First-principles data

Li2P2S6 (C2/m) | TASK | calculated direct–fundamental bandgap difference (TASK): 0.35 eV
ordered SrBr0.5Cl1.5 (Pn-3m) | TASK | calculated direct–fundamental bandgap difference (TASK): 0.00 eV
tetragonal LiYO2 (I41/amd) | TASK | calculated direct–fundamental bandgap difference (TASK): 0.04 eV
Cd5(BO3)3F (Cm) | TASK | calculated direct–fundamental bandgap difference (TASK): 0.09 eV
AlVN2 (P63/mmc) | TASK | calculated direct–fundamental bandgap difference (TASK): 0.40 eV
AgBiTe2 (R-3m) | TASK | calculated direct–fundamental bandgap difference (TASK): 1.32 eV
SrTe2O7 (Imma) | TASK | calculated direct–fundamental bandgap difference (TASK): 0.10 eV
Cs2LiScCl6 (P-3m1) | TASK | calculated direct–fundamental bandgap difference (TASK): 0.00 eV
LiAl(CN2)2 (C2/c) | TASK | calculated direct–fundamental bandgap difference (TASK): 0.19 eV
AgPN2 (I-4m2) | TASK | calculated direct–fundamental bandgap difference (TASK): 0.46 eV
orthorhombic SrSnO3 (Pnma) | TASK | calculated direct–fundamental bandgap difference (TASK): 0.04 eV
LiAg3O2 (Ibam) | TASK | calculated direct–fundamental bandgap difference (TASK): 0.00 eV